First-principles data

crystal	case	theory	remark	result
an O vacancy with added 2 H near the interface of amorphous HfO2 on amorphous SiO2	1.2 Å into the amorphous HfO2 from interface 1	r²SCAN	one site in one model; a nearby site is lower; a lower state of another sort isn't counted; a lower structure may be missing; not checked against measurements	ΔE of the passivation reaction with H₂ molecules as reference, E_F = midgap of a-HfO₂ (ΔE < 0 exothermic) -0.47 eV
Ga dangling bond with three N back-bonds plus an added H atom near the interface between Si₃N₄ and GaN(11̄00)	0.6 Å from interface 1 on the GaN side	HSE	one site in one model; a lower structure may be missing; not checked against measurements	passivation reaction energy relative to H₂ molecules, with the Fermi level at GaN midgap (negative if exothermic) 0.72 eV